Computed values

When Li2YZrF8 (space group I-4) is calculated with r2SCAN shifted to the HSE06 gap, the computed absorption onset relative to the band gap is 0.06 eV, the lowest photon energy with direct absorption coefficient α_dir ≥ 10 μm⁻¹ is 10.09 eV, the direct absorption coefficient at 589 nm is 0.00 per μm and the ideal solar conversion efficiency of a 0.5 micron thick PV cell without phonon-assisted absorption is 1.8 %. We ran r2SCAN+U+rVV10 shifted to the HSE06 gap on Rb2CrSnCl6 (space group C2/m) and found that its computed absorption onset relative to the band gap is 0.13 eV, its lowest photon energy with direct absorption coefficient α_dir ≥ 10 μm⁻¹ is 3.79 eV, its direct absorption coefficient at 589 nm is 0.00 per μm and its ideal solar conversion efficiency of a 0.5 micron thick PV cell without phonon-assisted absorption is 8.0 %. When Ca2MnAl2Si3O13 (space group P21/m) is calculated with r2SCAN+U shifted to the HSE06 gap, the computed absorption onset relative to the band gap is 0.03 eV, the lowest photon energy with direct absorption coefficient α_dir ≥ 10 μm⁻¹ is 4.33 eV, the direct absorption coefficient at 589 nm is 0.15 per μm and the ideal solar conversion efficiency of a 0.5 micron thick PV cell without phonon-assisted absorption is 14.2 %. When K2PaNp2Se6 (space group C2/m) is calculated with r2SCAN+rVV10 shifted to the HSE06 gap, the computed absorption onset relative to the band gap is 0.07 eV, the lowest photon energy with direct absorption coefficient α_dir ≥ 10 μm⁻¹ is 2.79 eV, the direct absorption coefficient at 589 nm is 0.00 per μm and the ideal solar conversion efficiency of a 0.5 micron thick PV cell without phonon-assisted absorption is 16.5 %. We ran r2SCAN+rVV10 shifted to the HSE06 gap on CeS2Cl2 (space group C2/m) and found that its computed absorption onset relative to the band gap is 0.17 eV, its lowest photon energy with direct absorption coefficient α_dir ≥ 10 μm⁻¹ is 1.96 eV, its direct absorption coefficient at 589 nm is 16 per μm and its ideal solar conversion efficiency of a 0.5 micron thick PV cell without phonon-assisted absorption is 25.1 %. When SrZnAsF (space group P4/nmm) is calculated with r2SCAN shifted to the HSE06 gap, the computed absorption onset relative to the band gap is 1.23 eV, the lowest photon energy with direct absorption coefficient α_dir ≥ 10 μm⁻¹ is 3.25 eV, the direct absorption coefficient at 589 nm is 0.0080 per μm and the ideal solar conversion efficiency of a 0.5 micron thick PV cell without phonon-assisted absorption is 4.4 %. When Ca3SnS4 (space group P4/mmm) is calculated with r2SCAN shifted to the HSE06 gap, the computed absorption onset relative to the band gap is 0.02 eV, the lowest photon energy with direct absorption coefficient α_dir ≥ 10 μm⁻¹ is 1.72 eV, the direct absorption coefficient at 589 nm is 18 per μm and the ideal solar conversion efficiency of a 0.5 micron thick PV cell without phonon-assisted absorption is 24.0 %. We ran r2SCAN+rVV10 shifted to the HSE06 gap on C8H7CuO2S (space group Pc) and found that its computed absorption onset relative to the band gap is 0.39 eV, its lowest photon energy with direct absorption coefficient α_dir ≥ 10 μm⁻¹ is 3.77 eV, its direct absorption coefficient at 589 nm is 0.00 per μm and its ideal solar conversion efficiency of a 0.5 micron thick PV cell without phonon-assisted absorption is 9.5 %. When Cs2MgNp2S6 (space group C2/m) is calculated with r2SCAN+rVV10 shifted to the HSE06 gap, the computed absorption onset relative to the band gap is 0.00 eV, the lowest photon energy with direct absorption coefficient α_dir ≥ 10 μm⁻¹ is 3.80 eV, the direct absorption coefficient at 589 nm is 0.00 per μm and the ideal solar conversion efficiency of a 0.5 micron thick PV cell without phonon-assisted absorption is 10.8 %. We ran r2SCAN+rVV10 shifted to the HSE06 gap on KAgPo (space group P4/nmm) and found that its computed absorption onset relative to the band gap is 0.05 eV, its lowest photon energy with direct absorption coefficient α_dir ≥ 10 μm⁻¹ is 2.25 eV, its direct absorption coefficient at 589 nm is 8.5 per μm and its ideal solar conversion efficiency of a 0.5 micron thick PV cell without phonon-assisted absorption is 24.3 %. When Ba2Cu2NpS5 (space group C2/m) is calculated with r2SCAN shifted to the HSE06 gap, the computed absorption onset relative to the band gap is 0.34 eV, the lowest photon energy with direct absorption coefficient α_dir ≥ 10 μm⁻¹ is 2.08 eV, the direct absorption coefficient at 589 nm is 10 per μm and the ideal solar conversion efficiency of a 0.5 micron thick PV cell without phonon-assisted absorption is 19.2 %. We ran r2SCAN+rVV10 shifted to the HSE06 gap on Ac2GeCl2 (space group P-3m1) and found that its computed absorption onset relative to the band gap is 0.08 eV, its lowest photon energy with direct absorption coefficient α_dir ≥ 10 μm⁻¹ is 1.34 eV, its direct absorption coefficient at 589 nm is 22 per μm and its ideal solar conversion efficiency of a 0.5 micron thick PV cell without phonon-assisted absorption is 30.0 %. When FeGeOTe (space group P212121) is calculated with r2SCAN shifted to the HSE06 gap, the computed absorption onset relative to the band gap is 0.05 eV, the lowest photon energy with direct absorption coefficient α_dir ≥ 10 μm⁻¹ is 0.90 eV, the direct absorption coefficient at 589 nm is 51 per μm and the ideal solar conversion efficiency of a 0.5 micron thick PV cell without phonon-assisted absorption is 1.1 %. When CaGa2Te4 (space group I-4) is calculated with r2SCAN+rVV10 shifted to the HSE06 gap, the computed absorption onset relative to the band gap is 0.28 eV, the lowest photon energy with direct absorption coefficient α_dir ≥ 10 μm⁻¹ is 2.84 eV, the direct absorption coefficient at 589 nm is 0.00 per μm and the ideal solar conversion efficiency of a 0.5 micron thick PV cell without phonon-assisted absorption is 10.1 %. We ran r2SCAN+U shifted to the HSE06 gap on Sr2MnTiO5 (space group Ima2) and found that its computed absorption onset relative to the band gap is 0.99 eV, its lowest photon energy with direct absorption coefficient α_dir ≥ 10 μm⁻¹ is 2.95 eV, its direct absorption coefficient at 589 nm is 0.036 per μm and its ideal solar conversion efficiency of a 0.5 micron thick PV cell without phonon-assisted absorption is 5.0 %. When Ca4UN4 (space group C2/m) is calculated with r2SCAN shifted to the HSE06 gap, the computed absorption onset relative to the band gap is 0.12 eV, the lowest photon energy with direct absorption coefficient α_dir ≥ 10 μm⁻¹ is 2.24 eV, the direct absorption coefficient at 589 nm is 1.5 per μm and the ideal solar conversion efficiency of a 0.5 micron thick PV cell without phonon-assisted absorption is 26.1 %. When Rb2Sb4S7 (space group P21/c) is calculated with r2SCAN+rVV10 shifted to the HSE06 gap, the computed absorption onset relative to the band gap is 0.30 eV, the lowest photon energy with direct absorption coefficient α_dir ≥ 10 μm⁻¹ is 2.46 eV, the direct absorption coefficient at 589 nm is 0.11 per μm and the ideal solar conversion efficiency of a 0.5 micron thick PV cell without phonon-assisted absorption is 16.4 %. We ran r2SCAN+rVV10 shifted to the HSE06 gap on In4S3 (space group Pnnm) and found that its computed absorption onset relative to the band gap is 0.04 eV, its lowest photon energy with direct absorption coefficient α_dir ≥ 10 μm⁻¹ is 1.98 eV, its direct absorption coefficient at 589 nm is 13 per μm and its ideal solar conversion efficiency of a 0.5 micron thick PV cell without phonon-assisted absorption is 28.1 %. We ran r2SCAN shifted to the HSE06 gap on ZnO (zinc monoxide) (space group P63mc) and found that its computed absorption onset relative to the band gap is 0.01 eV, its lowest photon energy with direct absorption coefficient α_dir ≥ 10 μm⁻¹ is 3.12 eV, its direct absorption coefficient at 589 nm is 0.00 per μm and its ideal solar conversion efficiency of a 0.5 micron thick PV cell without phonon-assisted absorption is 12.9 %. When SrMg2BiSb (space group P3m1) is calculated with r2SCAN+rVV10 shifted to the HSE06 gap, the computed absorption onset relative to the band gap is 0.32 eV, the lowest photon energy with direct absorption coefficient α_dir ≥ 10 μm⁻¹ is 2.35 eV, the direct absorption coefficient at 589 nm is 3.1 per μm and the ideal solar conversion efficiency of a 0.5 micron thick PV cell without phonon-assisted absorption is 21.4 %. When Ca6Te5 (space group C2/m) is calculated with r2SCAN+rVV10 shifted to the HSE06 gap, the computed absorption onset relative to the band gap is 0.25 eV, the lowest photon energy with direct absorption coefficient α_dir ≥ 10 μm⁻¹ is 1.39 eV, the direct absorption coefficient at 589 nm is 14 per μm and the ideal solar conversion efficiency of a 0.5 micron thick PV cell without phonon-assisted absorption is 21.2 %. When SrYAuSe3 (space group P21/m) is calculated with r2SCAN+rVV10 shifted to the HSE06 gap, the computed absorption onset relative to the band gap is 0.03 eV, the lowest photon energy with direct absorption coefficient α_dir ≥ 10 μm⁻¹ is 2.98 eV, the direct absorption coefficient at 589 nm is 5.7 per μm and the ideal solar conversion efficiency of a 0.5 micron thick PV cell without phonon-assisted absorption is 24.0 %. We ran r2SCAN+rVV10 shifted to the HSE06 gap on PbHgI2 (space group R3m) and found that its computed absorption onset relative to the band gap is 0.45 eV, its lowest photon energy with direct absorption coefficient α_dir ≥ 10 μm⁻¹ is 3.13 eV, its direct absorption coefficient at 589 nm is 0.00 per μm and its ideal solar conversion efficiency of a 0.5 micron thick PV cell without phonon-assisted absorption is 9.4 %. We ran r2SCAN shifted to the HSE06 gap on Na2MgSn (space group P63/mmc) and found that its computed absorption onset relative to the band gap is 0.42 eV, its lowest photon energy with direct absorption coefficient α_dir ≥ 10 μm⁻¹ is 1.42 eV, its direct absorption coefficient at 589 nm is 51 per μm and its ideal solar conversion efficiency of a 0.5 micron thick PV cell without phonon-assisted absorption is 3.1 %.